Compound	Space group	Theory	DOS within ~0.2 eV of EF [states/eV per atom]
Ta2NbC3 (tantalum niobium carbide)	P-6, no. 174	DFT (PBE)	0.606